transition-state theory on r²SCAN+rVV10 predicts that the reaction Si-Si + NH3 → Si-NH2 + H-Si of one molecule with one Si-Si bond in Si52N56H16 supercell representing Si-rich amorphous SiN:H with 13 at% H (one 2.37 Å bond picked to give a low product, attacked Si with 3 N + 1 Si and leaving Si with 3 N + 1 Si at 98°/98°/117° to the bond) (remark: not checked against measurements; the glass is a bond-switching model; other bonds change too; may be several orders of magnitude too high; no tunnelling or back reaction) has a reaction rate per bond at 25 °C in equilibrium with a gas reservoir at 1 bar (log10 of the value in s⁻¹) of -47.1.
transition-state theory on r²SCAN+rVV10 gives the reaction Si-H + HBr → Si-Br + H2 of one molecule with one Si-H bond in a-Si:H (10% H, H12Si108 cell) (cleaving one typical 1.5 Å bond, attacked Si center with r_Si–H = 1.50 Å and r_Si–Si = 2.38/2.39/2.41 Å, leaving H coordinated by 1 Si) (remark: not checked against measurements; a learned potential made the glass; some cells of the glass have a lower form; no tunnelling or back reaction) a reaction rate per bond at 400 °C in equilibrium with a gas reservoir at 1 bar (log10 of the value in s⁻¹) of -4.8 and a reaction rate per bond at 900 °C in equilibrium with a gas reservoir at 1 bar (log10 of the value in s⁻¹) of -0.2.
transition-state theory on r²SCAN+rVV10 gives the reaction Si-O + CH3OH → Si-OCH3 + H-O of one molecule with one Si-O bond in amorphous HfSiO4 (at one 1.62 Å bond picked for a low transition state, with the attacked Si bonded to 4 O, and the leaving O to 1 Si and 2 Hf at angles of 93° and 171° to the bond) (remark: not checked against measurements; a learned potential made the glass; other bonds change too; the search is unsure in glasses with a metal; the highest of 2 saddles; the attacked bond doesn't fully break; a higher saddle may lie on the way; no tunnelling or back reaction) a reaction rate per bond at 400 °C in equilibrium with a gas reservoir at 1 bar (log10 of the value in s⁻¹) of -1.3 and a reaction rate per bond at 900 °C in equilibrium with a gas reservoir at 1 bar (log10 of the value in s⁻¹) of 0.8.
transition-state theory on r²SCAN+rVV10 gives the reaction Hf-O + H2 → Hf-H + H-O of one molecule with one Hf-O bond in glassy La2Hf2O7 (for one 1.98 Å Hf–O bond chosen for a low-energy transition state, attacked Hf bonded to 6 O, leaving O bonded to 1 Hf and 2 La at 106° and 128° to that bond) (remark: not checked against measurements; a learned potential made the glass; other bonds change too; may be several orders of magnitude too high; the search is unsure in glasses with a metal; rough, as the saddle's unstable mode wasn't resolved; the attacked bond doesn't fully break; the energy may include a settling of the glass; no tunnelling or back reaction) a reaction rate per bond at 25 °C in equilibrium with a gas reservoir at 1 bar (log10 of the value in s⁻¹) of -10.5.
transition-state theory on r²SCAN+rVV10 gives the reaction S-S + NH3 → S-NH2 + H-S of one molecule with one S-S bond in glassy GeS2 (at a representative 2.06 Å bond whose attacked S binds 1 S and 1 Ge and whose leaving S binds 1 S and 1 Ge at 94° to the bond) (remark: not checked against measurements; a learned potential made the glass; other bonds change too; the highest of 2 saddles; includes a lasting rearrangement of the glass; no tunnelling or back reaction) a reaction rate per bond at 400 °C in equilibrium with a gas reservoir at 1 bar (log10 of the value in s⁻¹) of -9.1 and a reaction rate per bond at 900 °C in equilibrium with a gas reservoir at 1 bar (log10 of the value in s⁻¹) of -2.8.